Computed values

When a wurtzite-phase Al0.86Sc0.14N(0001) layer between two platinum (111) contacts held at the same potential (single-domain film of 8 cation layers, minority cations ordered in zigzag chains, sharp interfaces, fcc Pt electrodes strained to the film lattice) is calculated with TASK on r²SCAN+rVV10 geometries (remark: not checked against measurements), the E⊥ in the film (normal to the film plane, negative if opposing P) is 1.4 MV/cm.
When a short-circuited metal-ferroelectric-metal capacitor of P4mm PbTiO3(001) with SrO-terminated SrRuO3(001) as the metal (17 cation planes with TiO2 outermost, ε_biaxial = -3%, SrRuO3 (Pm-3m perovskite) strained to the film's in-plane cell, sharp-interface monodomain model) is calculated with TASK on r²SCAN+rVV10 geometries (remark: not checked against measurements; sensitive to spin; carriers spilled into the film in r2SCAN+rVV10, so barriers and fields reflect a pinned band edge, not the interface), the E⊥ in the film (normal to the film plane, negative if opposing P) is -9.1 MV/cm.
When a ferroelectric o-phase (Pca21) HfO2 (001) layer between two grounded Mo (110) contacts (8 cation layers thick, bcc Mo strained to match the film, single domain with abrupt interfaces, polarization relative to cubic fluorite) is calculated with RPBE on r²SCAN+rVV10 geometries (remark: not checked against measurements), the E⊥ in the film (normal to the film plane, negative if opposing P) is 1.2 MV/cm.
We ran PBEsol on r²SCAN+rVV10 geometries on a slab of hexagonal wurtzite Al0.75Sc0.25N(0001) in contact on both sides with the (0001) surface of short-circuited cobalt electrodes (abrupt-interface single-domain model, film of 8 cation layers, zigzag-chain ordering of the minority cation, hcp Co coherently strained to the film) (remark: not checked against measurements; an electrode reconstructed) and found that its E⊥ in the film (normal to the film plane, negative if opposing P) is 1.5 MV/cm.
We ran LDA on r²SCAN+rVV10 geometries on a wurtzite-phase Al0.67Sc0.33N(0001) layer between two aluminum (111) contacts held at the same potential (8 cation planes thick, ordered alloy with zigzag chains of the rarer cation, fcc Al strained to fit the film, abrupt single-domain model, with 1 N added for each outermost cation at its top interface, polarized toward the top interface) (remark: not checked against measurements; an electrode reconstructed; a band edge is near the Fermi level in r2SCAN+rVV10, so carriers may spill into the film) and found that its E⊥ in the film (normal to the film plane, negative if opposing P) is -3.6 MV/cm.
When the short-circuited TiN(111)/wz-Al0.67Sc0.33N(0001)/TiN(111) heterostructure with each electrode terminated by its Ti plane (12-cation-plane alloy slab with ordered zigzag chains of the minor cation, TiN in the NaCl structure epitaxially strained to the slab, atomically abrupt contacts, no domain walls) is calculated with RPBE on r²SCAN+rVV10 geometries (remark: not checked against measurements; the electrode is strained by up to 5.6%), the E⊥ in the film (normal to the film plane, negative if opposing P) is 3.6 MV/cm.
We ran TASK on r²SCAN+rVV10 geometries on a metal-ferroelectric-metal stack of (001)-oriented P4mm BaTiO3 and Pd(001) electrodes at zero bias (17 cation planes thick, ending in TiO2, fcc Pd strained to fit the film, abrupt single-domain model) (remark: not checked against measurements; carriers spilled into the film in r2SCAN+rVV10, so barriers and fields reflect a pinned band edge, not the interface) and found that its E⊥ in the film (normal to the film plane, negative if opposing P) is -2.4 MV/cm.
When a ferroelectric o-phase (Pca21) Hf0.5Zr0.5O2 (111) layer between two grounded Ru (0001) contacts (6 cation planes thick, ordered alloy, hcp Ru strained to fit the film, abrupt single-domain model, polarization counted from cubic fluorite, with 1 O removed for each outermost cation at its top interface, polarized away from the top interface) is calculated with r²SCAN+rVV10 (remark: not checked against measurements), the E⊥ in the film (normal to the film plane, negative if opposing P) is 2.9 MV/cm.
We ran LDA on r²SCAN+rVV10 geometries on a ferroelectric o-phase (Pca21) Hf0.5Zr0.5O2 (001) layer between two grounded W (110) contacts (8 cation planes thick, ordered alloy, bcc W strained to fit the film, abrupt single-domain model, polarization counted from cubic fluorite, with Ta in place of all the outermost cations and 1/2 O added for each outermost cation at its top interface, polarized toward the top interface) (remark: not checked against measurements) and found that its E⊥ in the film (normal to the film plane, negative if opposing P) is -1.6 MV/cm.
We ran r²SCAN+rVV10 on a metal-ferroelectric-metal stack of (001)-oriented P4mm KNbO3 and Ir(001) electrodes at zero bias (17 cation planes thick, ending in KO, fcc Ir strained to fit the film, abrupt single-domain model) (remark: not checked against measurements; carriers spilled into the film in r2SCAN+rVV10, so barriers and fields reflect a pinned band edge, not the interface) and found that its E⊥ in the film (normal to the film plane, negative if opposing P) is -1.8 MV/cm.
When a shorted Hf0.5Zr0.5O2-based FeCAP (Pca21 phase, (111) orientation) with CoSi2(111) electrodes terminated by silicon (6 cation planes across the film, ordered alloy configuration, misfit taken up by straining the fluorite-type CoSi2, abrupt single-domain approximation, P measured from cubic fluorite) is calculated with RPBE on r²SCAN+rVV10 geometries (remark: not checked against measurements), the E⊥ in the film (normal to the film plane, negative if opposing P) is 0.2 MV/cm.
When the short-circuited CoAl(001)/wz-AlN(0001)/CoAl(001) heterostructure with each electrode terminated by its Al plane (8-cation-layer film, CoAl electrodes (CsCl structure) strained to the film's lattice, monodomain, sharp interfaces) is calculated with RPBE on r²SCAN+rVV10 geometries (remark: not checked against measurements), the E⊥ in the film (normal to the film plane, negative if opposing P) is 6.1 MV/cm.
We ran LDA on r²SCAN+rVV10 geometries on an orthorhombic (Pca2_1) Hf0.5Zr0.5O2(001) ferroelectric capacitor with W-terminated WN(0001) electrodes at zero bias (8 cation layers thick, ordered alloy, NiAs-type WN strained to match the film, abrupt interfaces, single domain, polarization relative to cubic fluorite) (remark: not checked against measurements; the electrode is strained by up to 7.2%) and found that its E⊥ in the film (normal to the film plane, negative if opposing P) is -0.4 MV/cm.
We ran LDA on r²SCAN+rVV10 geometries on an orthorhombic (Pca2_1) Hf0.5Zr0.5O2(001) ferroelectric capacitor with O-terminated IrO2(100) electrodes at zero bias (8 cation planes thick, ordered alloy, rutile IrO2 strained to fit the film, abrupt single-domain model, polarization counted from cubic fluorite) (remark: not checked against measurements; the film became distorted at an interface) and found that its E⊥ in the film (normal to the film plane, negative if opposing P) is -9.1 MV/cm.
When wurtzite AlN(0001) sandwiched between short-circuited B-terminated TiB2(0001) electrodes (8-cation-layer film, TiB2 electrodes (AlB2 structure) strained to the film's lattice, monodomain, sharp interfaces) is calculated with LDA on r²SCAN+rVV10 geometries (remark: not checked against measurements), the E⊥ in the film (normal to the film plane, negative if opposing P) is 6.6 MV/cm.
When a short-circuited metal-ferroelectric-metal capacitor of P4mm BaTiO3(001) with RuO2-terminated SrRuO3(001) as the metal (BaO-terminated film of 17 cation planes, cubic perovskite SrRuO3 electrodes coherently strained to the film, sharp interfaces, monodomain) is calculated with RPBE on r²SCAN+rVV10 geometries (remark: not checked against measurements; sensitive to spin; a band edge may be pinned at the Fermi level), the E⊥ in the film (normal to the film plane, negative if opposing P) is -2.2 MV/cm.
We ran PBEsol on r²SCAN+rVV10 geometries on a wurtzite-phase AlN(0001) layer between two platinum (111) contacts held at the same potential (thickness = 6 cation planes, misfit strain applied to the fcc Pt electrodes, abrupt interfaces and a single domain assumed) (remark: not checked against measurements; the film is so thin that its interfaces distort its middle; an electrode reconstructed) and found that its E⊥ in the film (normal to the film plane, negative if opposing P) is 0.1 MV/cm.
When a short-circuited metal-ferroelectric-metal capacitor of P4mm KNbO3(001) with IrO2-terminated SrIrO3(001) as the metal (KO-terminated film of 17 cation planes, cubic perovskite SrIrO3 electrodes coherently strained to the film, sharp interfaces, monodomain) is calculated with LDA on r²SCAN+rVV10 geometries (remark: not checked against measurements; sensitive to spin; a band edge may be pinned at the Fermi level), the E⊥ in the film (normal to the film plane, negative if opposing P) is -2.6 MV/cm.
When a ferroelectric o-phase (Pca21) Hf0.5Zr0.5O2 (001) layer between two grounded Ta (110) contacts (tFE = 8 cation layers, cation-ordered, Ta (bcc) strained to the FE, abrupt interfaces, single domain, P referenced to Fm-3m fluorite) is calculated with PBEsol on r²SCAN+rVV10 geometries (remark: not checked against measurements), the E⊥ in the film (normal to the film plane, negative if opposing P) is 1.7 MV/cm.
When a metal-ferroelectric-metal stack of (001)-oriented P4mm PbTiO3 and Pt(001) electrodes at zero bias (17 cation planes thick, ending in TiO2, fcc Pt strained to fit the film, abrupt single-domain model, with Sn in place of all the outermost cations at its top interface, polarized away from the top interface) is calculated with RPBE on r²SCAN+rVV10 geometries (remark: not checked against measurements), the E⊥ in the film (normal to the film plane, negative if opposing P) is -0.8 MV/cm.
When a shorted capacitor of wurtzite ZnO (0001) between Pd(111) electrodes (8 cation planes thick, fcc Pd strained to fit the film, abrupt single-domain model) is calculated with r²SCAN+rVV10 (remark: not checked against measurements; sensitive to spin; a band edge is near the Fermi level in r2SCAN+rVV10, so carriers may spill into the film), the E⊥ in the film (normal to the film plane, negative if opposing P) is 0.7 MV/cm.
When an orthorhombic (Pca2_1) Hf0.5Zr0.5O2(001) ferroelectric capacitor with Ti-terminated TiN(111) electrodes at zero bias (thickness 8 cation planes, ordered alloy, NaCl-type TiN strained to the film, abrupt single-domain model, cubic fluorite as the polarization reference, top interface with 1/2 additional F per outermost cation, polarization down (away from the top)) is calculated with PBEsol on r²SCAN+rVV10 geometries (remark: not checked against measurements), the E⊥ in the film (normal to the film plane, negative if opposing P) is 0.0 MV/cm.
We ran RPBE on r²SCAN+rVV10 geometries on a shorted capacitor of polar (Pca21) Hf0.5Zr0.5O2 (001) between Mo(001) electrodes (8 cation planes thick, ordered alloy, bcc Mo strained to fit the film, abrupt single-domain model, polarization counted from cubic fluorite) (remark: not checked against measurements; the electrode is strained by up to 5.6%) and found that its E⊥ in the film (normal to the film plane, negative if opposing P) is 1.5 MV/cm.
When a wurtzite-phase Al0.67Sc0.33N(0001) layer between two copper (111) contacts held at the same potential (single-domain film of 8 cation layers, minority cations ordered in zigzag chains, sharp interfaces, fcc Cu electrodes strained to the film lattice) is calculated with RPBE on r²SCAN+rVV10 geometries (remark: not checked against measurements), the E⊥ in the film (normal to the film plane, negative if opposing P) is -1.5 MV/cm.
When a shorted capacitor of tetragonal (P4mm) KNbO3 (001) between Ru-ended RuAl(001) electrodes (17 cation planes thick, ending in NbO2, CsCl-type RuAl strained to fit the film, abrupt single-domain model) is calculated with TASK on r²SCAN+rVV10 geometries (remark: not checked against measurements; the electrode is strained by up to 5.8%; sensitive to the k-mesh; carriers spilled into the film in r2SCAN+rVV10, so barriers and fields reflect a pinned band edge, not the interface), the E⊥ in the film (normal to the film plane, negative if opposing P) is -3.2 MV/cm.
When a metal-ferroelectric-metal stack of (001)-oriented P4mm BaTiO3 and Pt(001) electrodes at zero bias (tFE = 17 cation layers, TiO2-terminated, film strain εxx = εyy = -3%, FCC Pt strained to the FE lattice, sharp interfaces, single domain) is calculated with TASK on r²SCAN+rVV10 geometries (remark: not checked against measurements; a band edge is near the Fermi level in r2SCAN+rVV10, so carriers may spill into the film), the E⊥ in the film (normal to the film plane, negative if opposing P) is -2.0 MV/cm.
When a short-circuited NiAl(110)/wurtzite GaN(0001)/NiAl(110) capacitor (8-cation-layer film, NiAl electrodes (CsCl structure) strained to the film's lattice, monodomain, sharp interfaces) is calculated with r²SCAN+rVV10 (remark: not checked against measurements; a band edge is near the Fermi level in r2SCAN+rVV10, so carriers may spill into the film), the E⊥ in the film (normal to the film plane, negative if opposing P) is 4.7 MV/cm.
When a wurtzite-phase Al0.67Sc0.33N(0001) layer between two platinum (111) contacts held at the same potential (single-domain film of 6 cation layers, minority cations ordered in zigzag chains, sharp interfaces, fcc Pt electrodes strained to the film lattice) is calculated with r²SCAN+rVV10 (remark: not checked against measurements; the film is so thin that its interfaces distort its middle), the E⊥ in the film (normal to the film plane, negative if opposing P) is 1.7 MV/cm.
When a metal-ferroelectric-metal stack of (001)-oriented P4mm KNbO3 and V(001) electrodes at zero bias (NbO2-terminated film of 17 cation planes, bcc V electrodes coherently strained to the film, sharp interfaces, monodomain) is calculated with PBEsol on r²SCAN+rVV10 geometries (remark: not checked against measurements; the electrode is strained by up to 5.8%; sensitive to spin; carriers spilled into the film in r2SCAN+rVV10, so barriers and fields reflect a pinned band edge, not the interface), the E⊥ in the film (normal to the film plane, negative if opposing P) is -2.1 MV/cm.
When an orthorhombic (Pca2_1) ZrO2(111) ferroelectric capacitor with N-terminated MoN(0001) electrodes at zero bias (film: 6 cation layers, single domain, electrodes: NiAs-type MoN strained to film, interfaces: abrupt, polarization reference: cubic fluorite) is calculated with RPBE on r²SCAN+rVV10 geometries (remark: not checked against measurements; an electrode reconstructed; the film became distorted at an interface), the E⊥ in the film (normal to the film plane, negative if opposing P) is -1.7 MV/cm.
We ran PBEsol on r²SCAN+rVV10 geometries on a short-circuited metal-ferroelectric-metal capacitor of P4mm KNbO3(001) with SrO-terminated SrMoO3(001) as the metal (NbO2-terminated film of 17 cation planes, cubic perovskite SrMoO3 electrodes coherently strained to the film, sharp interfaces, monodomain) (remark: not checked against measurements; sensitive to the k-mesh; carriers spilled into the film in r2SCAN+rVV10, so barriers and fields reflect a pinned band edge, not the interface; rough, as the potential in the film isn't linear) and found that its E⊥ in the film (normal to the film plane, negative if opposing P) is 0.0 MV/cm.
When a shorted capacitor of wurtzite Al0.67Sc0.33N (0001) between N-ended WN(0001) electrodes (8 cation planes thick, ordered alloy with zigzag chains of the rarer cation, NiAs-type WN strained to fit the film, abrupt single-domain model) is calculated with RPBE on r²SCAN+rVV10 geometries (remark: not checked against measurements; an electrode reconstructed; a band edge is near the Fermi level in r2SCAN+rVV10, so carriers may spill into the film), the E⊥ in the film (normal to the film plane, negative if opposing P) is 2.0 MV/cm.